DFT results

* Bi7As3 [Cm], -2% (010) biaxial strain: PBE distance from Bi to its farthest first-shell neighbor 3.490 angstrom, ε_zz (z normal to the (010) plane) 1.480 %
* Bi2AuCuS4 [Pm], -1.5% (001) biaxial strain: PBEsol distance from Bi to its farthest first-shell neighbor 3.425 angstrom, ε_zz (z normal to the (001) plane) 1.758 %
* Bi2Sb2Se3Te3 [Cm], -3% (001) biaxial strain: PBE+D3(BJ) distance from Bi to its farthest first-shell neighbor 3.172 angstrom, ε_zz (z normal to the (001) plane) 2.998 %
* Ni2GaBi [Pmn21], +1.5% [001] uniaxial strain: PBE distance from Bi to its farthest first-shell neighbor 3.459 angstrom, mean transverse strain ε_trans -0.618 %